DFT results

TiBa4P4 (P-43n, No. 218)
functional: r²SCAN+rVV10
average Bader volume per Ba atom: 29.5 Å3
average Bader volume per Ti atom: 10.8 Å3
average Bader volume per P atom: 39.2 Å3

Sr4Si2O7F2 (P21/c)
functional: DFT-r2SCAN
E(VB) − E(VB−1): 0.00 eV

Pt2NiTi3 (Cmmm, No. 65)
functional: DFT-r2SCAN
density of states at the Fermi level: 0.67 per eV per atom

NaCs2P7 (P2_1/c, No. 14)
functional: r²SCAN+rVV10
minimum P–P interatomic distance: 2.13 angstrom
shortest Na–P bond length: 2.89 angstrom
shortest Cs–P bond length: 3.52 angstrom

Sn2MnHf6 (P-62m, No. 189)
functional: DFT-r2SCAN
local magnetic moment on Mn: 2.63 μB

Bi2IrMg6 (Immm, No. 71)
functional: r²SCAN+rVV10
heat of formation: -0.25 eV per atom

Al3Pd2RhZr3 (P-62m, No. 189)
functional: DFT-r2SCAN
atomic volume: 17.6 Å³/atom

NiGeS3 (Amm2, No. 38)
functional: r²SCAN+rVV10 shifted to the HSE06 gap
refractive index along the a axis at 589 nm: 2.70
refractive index along the b axis at 589 nm: 2.69
refractive index n in the crystallographic c direction at λ = 589 nm: 2.25